Simulation summary

DFT (r2SCAN) gives ThCr2Si2-type Co2PrP2 a mean imaginary dielectric constant ε₂ due to interband transitions at wavelengths of 800 to 2500 nm of 27.
DFT (r2SCAN) predicts that LaAg2Si2 [P4/nmm] has a mean imaginary dielectric constant ε₂ due to interband transitions at wavelengths of 800 to 2500 nm of 30.
DFT (r2SCAN) gives VCoPdPt [I-4m2] a mean imaginary dielectric constant ε₂ due to interband transitions at wavelengths of 800 to 2500 nm of 53.
DFT (r2SCAN) predicts that Ti5Sb3S [P63/mcm] has a mean imaginary dielectric constant ε₂ due to interband transitions at wavelengths of 800 to 2500 nm of 42.
DFT (r2SCAN) predicts that Ga2InTi3 [#123] has a mean imaginary dielectric constant ε₂ due to interband transitions at wavelengths of 800 to 2500 nm of 26.
DFT (r2SCAN) gives RuErSi [#62] a mean imaginary dielectric constant ε₂ due to interband transitions at wavelengths of 800 to 2500 nm of 27.
DFT (r2SCAN) gives AgPt6B3 [#8] a mean imaginary dielectric constant ε₂ due to interband transitions at wavelengths of 800 to 2500 nm of 53.
DFT (r2SCAN) gives WRhPt6 [I4/mmm] a mean imaginary dielectric constant ε₂ due to interband transitions at wavelengths of 800 to 2500 nm of 82.